Formula & Symmetry & Case & Functional & Result \\
\hline
FeB & P-6m2 & - & LDA & density of states within about 0.2 eV of the Fermi level 0.428 states/eV per atom; mean Fermi velocity 3.710 10⁵ m/s \\
Zn2PbO3 & Immm & cell parameters taken from BaZn2O3 & HSE06 & calculated smallest direct gap 2.963 eV; shear modulus (Hill average) 40.18 GPa; Young's modulus (Hill average) 107.2 GPa; Poisson's ratio (Hill average) 0.334; longitudinal speed of sound in a polycrystal 4.482 km/s; transverse speed of sound in a polycrystal 2.237 km/s \\
Zn3Pb3Se5Te & P3m1 & - & HLE16 & calculated smallest direct gap 1.553 eV \\
TcF6 & R-3 & at a pressure of 4 GPa & v2-sregTM & density of states within about 0.2 eV of the Fermi level 1.490 states/eV per atom \\
Hg3S2Se & P63mc & - & HSE06 & volume 27 Å³/atom \\
Sc2SeTe2 & R3m & +2.4% biaxial strain in the (0001) plane & OFR2 & calculated band gap 0.7 eV \\
Pd6NiBi & P4/mmm & - & PBEsol & bulk modulus 173 GPa \\
Ag2Al2SeS3 & C2 & - & PET-MAD-S 1.6 (machine-learned potential) & volume 22 Å³/atom \\